Crystal & Space group & Case & Functional & Remark & Result \\
\hline
triclinic C2H6N10O2 & P-1 & ε_biax = +2% in the (001) plane, all other strains zero & rVV10 & doubtful: two programs disagree under rVV10 & hole effective mass m_h* harmonically averaged over directions 5.884 mₑ \\
tetragonal ordered Ge0.5Si0.5O2 & P-421m & biaxially strained by +0.8% in the (001) plane & GGA-PBEsol & - & hole effective mass m_h* harmonically averaged over directions 1.304 mₑ; strain energy 1.339 meV atom⁻¹; ⟨σ_∥⟩ (tension positive) 3.388 GPa \\
orthorhombic ordered In0.4Ga0.6P & Imm2 & biaxially strained by +1.6% in the (100) plane & r²SCAN & - & hole effective mass m_h* harmonically averaged over directions 0.229 mₑ; strain energy 5.984 meV atom⁻¹; ⟨σ_∥⟩ (tension positive) 2.635 GPa \\
trigonal Hf1 Mo2 S8 & P-3m1 & - & MVS & - & hole effective mass m_h* harmonically averaged over directions 1.365 mₑ \\
HfZr2SiC4 & P3m1 & at 10 GPa & GGA-PBEsol & - & hole effective mass m_h* harmonically averaged over directions 1.137 mₑ \\
KTlPb2Br6 & R3 & - & r²SCAN & - & hole effective mass m_h* harmonically averaged over directions 0.432 mₑ; median optical excitation energy 5.851 eV \\
NaAg3HfS4 & Imm2 & - & GGA-PBEsol & - & hole effective mass m_h* harmonically averaged over directions 0.805 mₑ; configurational energy (P-43m ordering taken as zero) 55.60 meV atom⁻¹ \\
triclinic Al2 Se2 Te1 & P1 & in the Ga2TeSe2 lattice & r²SCAN & doubtful & hole effective mass m_h* harmonically averaged over directions 0.626 mₑ \\
orthorhombic Al1 Cu2 Sc1 Se4 & Aem2 & - & r²SCAN & doubtful & hole effective mass m_h* harmonically averaged over directions 0.730 mₑ \\
monoclinic C6H5NO3 & P21/m & at 1 GPa & rev-vdW-DF2 & - & hole effective mass m_h* harmonically averaged over directions 2.491 mₑ \\
MgPbZn2Se2S2 & Cm & - & r²SCAN & - & hole effective mass m_h* harmonically averaged over directions 0.686 mₑ \\
triclinic Ag1 Au1 Ca1 Se1 Si1 Te3 & P1 & - & WC & - & hole effective mass m_h* harmonically averaged over directions 0.567 mₑ \\